Interstitial Ru in beta-MoSi2 (space group P6222) was studied in DD-RSH-CAM, where its distance from the Ru atom to its nearest neighbour, Si (charge -2) equals 2.11 Å. A Ru dopant on a Si site in ordered Ge0.25Si0.75 (space group P-4m2) (ordered alloy, Wyckoff position 1c coordinated by 4 Si atoms at 2.36 Å on average) was studied in HSE06, where its distance from the Ru atom to its nearest neighbour, Si (charge 0) equals 2.30 Å and its displacement of the Ru atom from the lattice site (charge 0) equals 0.04 Å.